Calculated properties

According to PET-OMat-S (machine-learned potential), In₂AlSb₃ in I-4m2 (+1% equibiaxial strain in (001)) (remark: without LO-TO splitting) has a highest zone-center phonon of 287 cm-1.
According to PET-OMat-S (machine-learned potential), MnFe₃ in P2/m (remark: without LO-TO splitting) has a highest zone-center phonon of 313 cm-1.
At the PET-MAD-S 1.6+D3(BJ) (machine-learned potential) level, Al₈Te₃Se₃S₂ in Pm (remark: without LO-TO splitting) shows a highest zone-center phonon of 443 cm-1.
According to DFT (PBE), TaAl in P4/mmm (remark: without LO-TO splitting) has a highest zone-center phonon of 296 cm-1.
According to rVV10, Ge2SSe in Pmn21 (remark: without LO-TO splitting) has a highest zone-center phonon of 285 cm-1.
According to PET-OMat-S (machine-learned potential), LaCoAgSi₂ in I-4m2 (remark: without LO-TO splitting) has a highest zone-center phonon of 337 cm-1.
At the PET-MAD-S 1.6+D3(BJ) (machine-learned potential) level, InGa₃Se₃S in P3m1 (ε = +4.5% along [1-100], all other strain components zero) (remark: without LO-TO splitting) shows a highest zone-center phonon of 299 cm-1.
At the r2SCAN meta-GGA level, In₃PAs₂ in Pmm2 (+2% equibiaxial strain in (001), other strain components zero) (remark: without LO-TO splitting) shows a highest zone-center phonon of 305 cm-1.
According to GFN1-xTB (tight binding), V4C3N in Pm-3m (remark: without LO-TO splitting) has a highest zone-center phonon of 503 cm-1.
According to MACE-MPA-0 (machine-learned potential), Li₂SbNbO₆ in R-3 (ε = +1.5% along [0001], all other strain components zero) (remark: without LO-TO splitting) has a highest zone-center phonon of 788 cm-1.
According to DFT (PBEsol), zinc blende aluminum monophosphide in F-43m (same cell size and shape as GaP) (remark: without LO-TO splitting) has a highest zone-center phonon of 444 cm-1. As measured, unstrained AlP (F-43m) has a zone-centre TO phonon of 54.6 meV (300 K).
At the DFT (PBE) level, LuAuSn in F-43m (at 2 GPa) (remark: without LO-TO splitting) shows a highest zone-center phonon of 141 cm-1.
At the PW91 level, CoF2 in P42/mnm (remark: without LO-TO splitting) shows a highest zone-center phonon of 465 cm-1.
According to DFT (PBE), Cd3ZnTe4 in P3m1 (remark: without LO-TO splitting) has a highest zone-center phonon of 173 cm-1.
According to PET-MAD-S 1.6+D3(BJ) (machine-learned potential), Tl₂CsScF₆ in I4/m (remark: without LO-TO splitting) has a highest zone-center phonon of 505 cm-1.
According to MACE-MPA-0 (machine-learned potential), AuBiSe₂ in P3m1 (remark: without LO-TO splitting) has a highest zone-center phonon of 137 cm-1.